First-principles data

## NiSi2 [I4/mmm], Co substituting for Ni, under -0.75% of biaxial strain in the (001) plane, 1 in 8
PBEsol results
substitution energy: -0.8 eV

## orthorhombic Rb2CdPb [#63], neutral lead vacancy, simulation box of 32 atoms
r2SCAN results
mean outward shift of the defect site's first shell of neighbours: -0.136 Å
largest shift of a host atom: 0.210 Å

## hexagonal Mg3AlB8 [#191], neutral antisite magnesium on the aluminum sublattice, 48-site supercell, all Δμ = 0 relative to the elemental phases
PET-MAD-S 1.6 (machine-learned potential) results
defect formation energy: -0.1 eV

## Ti5Ta3C4 [Cm], Si substituting for C (next to 2 Ta and 4 Ti), 1 in 8
r2SCAN results
lattice constant a: 10.73 Å
lattice constant b: 6.115 Å
lattice constant c: 6.150 Å
mean distance from the doped site to its 6 nearest neighbours: 2.356 Å
change in volume per atom: 4.388 %

## monoclinic Al3BAsP3 [#8]
GFN1-xTB (tight binding) results
longitudinal speed of sound in a polycrystal: 7.034 km/s
transverse speed of sound in a polycrystal: 3.907 km/s
elastic Debye temperature: 485.3 K

## MgLaPd2 [R-3m]
TM results
remark: doubtful: it includes the strain energy of another functional's geometry
energy of formation: -0.6 eV/atom

## monoclinic SrY2F8 [#5]
SevenNet-0 (machine-learned potential) results
shear modulus (Hill average): 33.35 GPa
Young's modulus (Hill average): 88.27 GPa
Poisson's ratio (Hill average): 0.323
longitudinal speed of sound in a polycrystal: 5.216 km/s
transverse speed of sound in a polycrystal: 2.665 km/s
elastic Debye temperature: 374.1 K

## monoclinic Ti2TaNbCo4Al4 [#8]
PET-OMat-S (machine-learned potential) results
energy of formation: -0.3 eV/atom

## monoclinic Ga3AlBAs5(0 1 0) [#8], 7.7 Å thick layer
PBEsol results
ionization energy: 5.0 eV

## trigonal AuInBi(11-20) [#156], 9.4 Å thick layer
HSE06 results
calculated band gap: 0.0 eV

## Au2Cu3Al2 [C2/m], (001) surface, 6.3 Å film
PBEsol results
surface energy: 1.3 J/m2

## rhombohedral Mg2RuGa3 [#166]
PBEsol results
density of states within about 0.4 eV of the Fermi level: 0.398 states/eV per atom

## cubic RuPtZnAl [#216]
r2SCAN+SOC results
volume: 14 Å³/atom

## Ga2TeSe [P3m1], sheet, 2 layers
PET-OMat-S+D3(BJ) (machine-learned potential) results
cleavage energy: 0.3 J/m2

## tetragonal Ca2MgAu [#123], neutral magnesium vacancy, simulation box of 32 atoms
r2SCAN+SOC results
density of states within about 0.4 eV of the Fermi level: 0.631 states/eV per atom

## rhombohedral MgHg2ZnTe4 [#160], bismuth replacing tellurium (next to 3 Hg and 1 Zn), sublattice concentration 1/16
r2SCAN results
remark: doubtful: the moment doesn't fit the electron count, so bands are partly filled on this k-mesh
net spin moment of the cell: 0.556 μB
largest spin moment on one atom: 0.107 μB